First-principles data

## the gas-phase protolysis Nb(CH3)3Cl2 + CH3OH → Nb(CH3O)(CH3)3Cl + HCl
ωB97X-D3(BJ) results
ΔSr(T = 298 K, P = 1 bar): -7.1 J/(mol K)
ΣZPE(products) − ΣZPE(reactants): -9.8 kJ/mol